Simulation summary

bare NiSi(010) surface, indexed in Pnma with b as the shortest axis, reaction Ru(tmm)(CO)3 → Ru(tmm)(CO)2* + CO* (Ru(tmm)(CO)3 = tricarbonyl(trimethylenemethane)ruthenium) at a full inhibitor layer of (dimethylamino)trimethylsilane (bound by SiMe3(NMe2) → SiC5H14N* + ½ H2; 0.9 per nm²), 1.13 nm² supercell by optB88-vdW//r2SCAN+rVV10 (remark: not checked against measurements; the slab has a lower form) => apparent barrier (transition state vs. separated reactants) -0.67 eV, activation barrier from the adsorbed state 0.18 eV, change in transition-state energy due to the inhibitor (inhibited − uninhibited, most favorable site on each) 0.46 eV, ΔE, separated reactants → adsorbed products -1.72 eV
amorphous SiO$_{2}$ surface bearing 4.1 OH groups per nm², reaction O-H* + MoCl5 → O-MoCl4* + HCl at a full inhibitor layer of tris(dimethylamino)(methyl)silane (bound by SiMe(NMe2)3 + H* → SiC5H15N2* + C2H7N; 1.4 per nm²), 1.45 nm² supercell by optB88-vdW//r2SCAN+rVV10 (remark: not checked against measurements; from a constrained structure, not a true saddle; one patch of a glass that a learned potential made; the slab has a lower form) => apparent barrier (transition state vs. separated reactants) -0.31 eV, change in transition-state energy due to the inhibitor (inhibited − uninhibited, most favorable site on each) 0.31 eV
amorphous Si$_{3}$N$_{4}$ film surface with NH$_{2}$ and NH site densities of 4.3 and 4.3 nm⁻², respectively, reaction [C5H7O2]* + Mo(C6H6)2 → [C5H7O2]Mo(C6H6)* + C6H6 at a full inhibitor layer of acetylacetone (enol) (bound by Hacac + NH2* → C5H7O2* + NH3; 3.4 per nm²), 1.16 nm² supercell by optB88-vdW//r2SCAN+rVV10 (remark: not checked against measurements; a structure isn't fully relaxed; from a constrained structure, not a true saddle; its edge-sharing tetrahedra may be unusually reactive; one patch of a glass that a learned potential made; the slab has a lower form; the top may be a constrained point on the way into the layer) => apparent barrier (transition state vs. separated reactants) 0.78 eV
otherwise H-covered 4H-SiC(0001) with bilayer steps, reaction SiH2(g) + CH3* → CH2(SiH3)* (insertion in a surface bond) at a surface C atom at a step's edge, a neighbouring C bears H, 2.62 nm² cell by ωB97M-V//r2SCAN+rVV10 with a CCSD(T) cluster correction (remark: not checked against measurements; a structure isn't fully relaxed) => apparent activation energy (TS relative to the separated reactants) 0.65 eV
W (110), bare, reaction Mo(NtBu)2(NMe2)2 → Mo(NtBu)2(NMe2)* + NMe2* (Mo(NtBu)2(NMe2)2 = bis(tert-butylimido)bis(dimethylamido)molybdenum) at a full inhibitor layer of bis(dimethylamino)dimethylsilane (bound by SiMe2(NMe2)2 → SiC4H12N* + C2H6N*; 1.3 per nm²), less one molecule per cell,, 1.48 nm² supercell by r2SCAN+rVV10 (remark: not checked against measurements; an unconfirmed saddle; the inhibitors move aside, over an unknown barrier) => apparent barrier (transition state vs. separated reactants) -3.47 eV, change in transition-state energy due to the inhibitor (inhibited − uninhibited, most favorable site on each) 1.97 eV
bare TiN(100), reaction Hf(NMe2)4 → C8H23HfN4* + H* (by C-H scission, on the surface's metal atoms; Hf(NMe2)4 = tetrakis(dimethylamido)hafnium) at a full inhibitor layer of acetic acid (bound by AcOH → C2H3O2* + ½ H2; 5.6 per nm²), 1.78 nm² cell by optB88-vdW//r2SCAN+rVV10 (remark: not checked against measurements; from a constrained structure, not a true saddle) => apparent barrier (transition state vs. separated reactants) 2.38 eV, change in transition-state energy due to the inhibitor (inhibited − uninhibited, most favorable site on each) 4.16 eV
amorphous HfO$_{2}$ surface bearing 6.7 OH groups per nm², reaction O-H* + Hf(OtBu)4 → O-Hf(OtBu)3* + tBuOH (Hf(OtBu)4 = tetrakis(tert-butoxo)hafnium) at a full inhibitor layer of butanethiol (bound by BuSH + OH* → C4H9S* + H2O; 3.3 per nm²), less one molecule per cell,, 1.19 nm² supercell by optB88-vdW//r2SCAN+rVV10 (remark: not checked against measurements; an unconfirmed saddle; one patch of a glass that a learned potential made) => apparent barrier (transition state vs. separated reactants) -1.01 eV, change in transition-state energy due to the inhibitor (inhibited − uninhibited, most favorable site on each) 1.04 eV
amorphous TiO$_{2}$ surface bearing 4.1 OH groups per nm², reaction O-H* + HfCl4 → O-HfCl3* + HCl at a full inhibitor layer of butylphosphonic acid (bound by BuPO3H2 + OH* → PC4H10O3* + H2O; 3.4 per nm²), 1.46 nm² supercell by r2SCAN+rVV10 (remark: not checked against measurements; a surface atom is drawn up, over an unknown barrier; from a constrained structure, not a true saddle; one patch of a glass that a learned potential made) => apparent barrier (transition state vs. separated reactants) 1.59 eV, activation barrier from the adsorbed state 3.20 eV, change in transition-state energy due to the inhibitor (inhibited − uninhibited, most favorable site on each) 3.06 eV
bare Ru(0001), reaction [C4H9S]* + Ru(EtCp)2 → EtCp* + [C4H9S]Ru(EtCp) (Ru(EtCp)2 = bis(ethylcyclopentadienyl)ruthenium) at a full inhibitor layer of butanethiol (bound by BuSH → C4H9S* + ½ H2; 5.7 per nm²), 1.57 nm² cell by rev-vdW-DF2//r2SCAN+rVV10 (remark: not checked against measurements; from a constrained structure, not a true saddle) => apparent barrier (transition state vs. separated reactants) 8.35 eV, activation barrier from the adsorbed state 8.84 eV
amorphous Al$_{2}$O$_{3}$ surface bearing 7.2 OH groups per nm², reaction [C2H3O2]* + AlMe2(OiPr) → Me* + [C2H3O2]AlMe(OiPr)* (AlMe2(OiPr) = isopropoxodimethylaluminium) at a full inhibitor layer of acetic acid (bound by AcOH + OH* → C2H3O2* + H2O; 5.4 per nm²), less one molecule per cell,, 1.11 nm² supercell by ωB97M-V//r2SCAN+rVV10 (remark: not checked against measurements; an unconfirmed saddle; one patch of a glass that a learned potential made; the reference layer relaxed to a lower form; the slab has a lower form) => apparent barrier (transition state vs. separated reactants) 0.28 eV, activation barrier from the adsorbed state 2.01 eV
low-k organosilicate glass (SiCOH) with a 1:3 CH3:Si ratio (Si$_{30}$C$_{10}$O$_{55}$H$_{30}$ supercell), reaction Si-O + H2O → Si-OH + H-O of one molecule with one Si-O bond, attack at the Si of one SiO4 unit, 1.62 Å bond taken as typical, leaving O shared by 2 Si with a bridging angle of 132° by PBE0-D3(BJ) on r2SCAN+rVV10 geometries (remark: barely checked against measurements; the glass is a bond-switching model; probably about 0.2 eV too low, to judge by coupled cluster on molecules) => barrier height ΔE‡ relative to the infinitely separated molecule and glass 1.54 eV, E$_{act}$ with respect to the molecule's most favorable state next to the bond 1.97 eV
Cu (111), bare, reaction HfCp(NMe2)3 → Hf(C5H5)(NMe2)2* + NMe2* (HfCp(NMe2)3 = (cyclopentadienyl)tris(dimethylamido)hafnium) at a full inhibitor layer of benzotriazole (bound by benzotriazole → C6H4N3* + ½ H2; 4.7 per nm²), 1.48 nm² supercell by r2SCAN+rVV10 (remark: not checked against measurements; a surface atom is drawn up, over an unknown barrier; from a constrained structure, not a true saddle) => apparent barrier (transition state vs. separated reactants) 3.10 eV, activation barrier from the adsorbed state 3.75 eV, change in transition-state energy due to the inhibitor (inhibited − uninhibited, most favorable site on each) 3.88 eV
Mo (110), bare, reaction Mo(cht)(CO)3 → Mo(cht)(CO)2* + CO* (Mo(cht)(CO)3 = tricarbonyl(cycloheptatriene)molybdenum) at a full inhibitor layer of butanethiol (bound by BuSH → C4H9S* + ½ H2; 5.9 per nm²), less one molecule per cell,, 1.54 nm² supercell by optB88-vdW//r2SCAN+rVV10 (remark: not checked against measurements; a higher saddle may lie on the way; from a constrained structure, not a true saddle; other bonds change too; the inhibitors move aside, over an unknown barrier; the top may be a constrained point on the way into the layer) => apparent barrier (transition state vs. separated reactants) 1.81 eV, change in transition-state energy due to the inhibitor (inhibited − uninhibited, most favorable site on each) 6.46 eV
hydrogenated amorphous silicon carbide (SiC:H) with 42% H (modelled as Si40C44H60), reaction Si-H + H2O → Si-OH + H2 of one molecule with one Si-H bond, at one 1.48 Å bond picked as typical, with the attacked Si bonded to H at 1.48, C at 1.85, C at 1.87 and C at 1.89 Å, and the leaving H to 1 Si by PBE0-D3(BJ) on r2SCAN+rVV10 geometries (remark: barely checked against measurements; the glass is a bond-switching model; probably about 0.2 eV too low, to judge by coupled cluster on molecules) => barrier height ΔE‡ relative to the infinitely separated molecule and glass 1.95 eV, E$_{act}$ with respect to the molecule's most favorable state next to the bond 2.25 eV
a-WO$_{3}$ with 4.1 OH/nm² (W native oxide model), reaction [C4H12NSi]H* + Hf(NMe2)4 → [C4H12NSi]Hf(NMe2)3* + HNMe2 (Hf(NMe2)4 = tetrakis(dimethylamido)hafnium) at a full inhibitor layer of bis(dimethylamino)dimethylsilane (bound by SiMe2(NMe2)2 + 2 H* → SiC4H13N* + C2H7N; 2.0 per nm²), 1.46 nm² supercell by r2SCAN+rVV10 (remark: not checked against measurements; a structure isn't fully relaxed; from a constrained structure, not a true saddle; one patch of a glass that a learned potential made; other bonds change too; the reference layer relaxed to a lower form) => apparent barrier (transition state vs. separated reactants) 0.45 eV